Simulation summary

compound  case  method  remark  result
clean Ru(0001)  Si atom (in CH3Cl2Si; bonded to C and 2 Cl, and to Ru of the surface) of reacted SiMeCl3 (split into CH3Cl2Si (on Ru) and Cl (on Ru)), 0.99 nm⁻² coverage  r²SCAN ΔSCF on r²SCAN+rVV10 geometries  not checked against measurements; other products may be lower  core-level Si 2p3/2 binding-energy shift (relative to Si bonded to C and 3 Cl in gaseous SiMeCl3, after adding the adsorbate-free surface's work function) -3.26 eV; initial-state part of the Si 2p3/2 shift (relative to Si bonded to C and 3 Cl in gaseous SiMeCl3, after adding the adsorbate-free surface's work function) -0.44 eV; final-state (screening) part of the Si 2p3/2 shift (relative to Si bonded to C and 3 Cl in gaseous SiMeCl3, after adding the adsorbate-free surface's work function) -2.82 eV
a-SiO2 functionalized with OH at 4.1 groups/nm²  Si atom (in Cl4HOSi2; bonded to O, Cl and Si, and to O of the surface) of the adsorbed product of the step O-Si(SiCl3)Cl2* + H2O → O-Si(SiCl3)Cl(OH)* + HCl (earlier: Si2Cl6 binds at O-H and loses Cl as HCl; SiCl3 = trichlorosilyl), 0.69 nm⁻² coverage  r²SCAN ΔSCF on r²SCAN+rVV10 geometries  not checked against measurements; one small patch, and a learned potential made the glass; the surface is metastable, as it has a lower form; the product may have lower forms  Si 2p3/2 core-level shift (CLS) from the line of Si with bonds to 3 Cl and to Si in gas-phase Si2Cl6 -1.12 eV; ΔBE_initial-state(Si 2p3/2) vs. Si bonded to 3 Cl and Si in Si2Cl6(g) -0.89 eV; final-state contribution to the Si 2p3/2 core-level shift relative to Si bonded to 3 Cl and Si in gas-phase Si2Cl6 -0.23 eV
clean RuAl(110)  Si atom (bonded to 2 Cl, and to 2 Ru of the surface) of intact adsorbed SiCl2, 1.00 nm⁻² coverage  RPBE ΔSCF on r²SCAN+rVV10 geometries  not checked against measurements; at best metastable, as a reacted form is lower  work-function-corrected Si 2p3/2 binding energy shift vs. Si with 2 bonded Cl neighbours in SiCl2 vapour (Φ of the adsorbate-free surface added) -4.42 eV
hydroxylated α-Al2O3 (0001) facet with bridge-bonded OH at a surface concentration of 15.3/nm²  Si atom (in Cl5Si2; bonded to 2 Cl and Si, and to 3 O of the surface) of the adsorbed product of the step O-H* + Si2Cl6 → O-Si(SiCl3)Cl2* + HCl (SiCl3 = trichlorosilyl), 0.73 nm⁻² coverage  HSE06 ΔSCF on r²SCAN+rVV10 geometries  not checked against measurements; the product may have lower forms  Si 2p3/2 core-level shift (CLS) from the line of Si with bonds to 3 Cl and to Si in gas-phase Si2Cl6 -2.86 eV
amorphous InGaZnO4 with 6.9 OH per nm²  Si atom (bonded to 3 Cl and Si) of intact adsorbed Si2Cl6, coverage 0.86 per nm²  HSE06 ΔSCF on r²SCAN+rVV10 geometries  not checked against measurements; one small patch, and a learned potential made the glass; the surface is metastable, as it has a lower form; at best metastable, as a reacted form is lower; a bond of the surface opens  Si 2p3/2 core-level shift (CLS) from the line of Si with bonds to 3 Cl and to Si in gas-phase Si2Cl6 -1.96 eV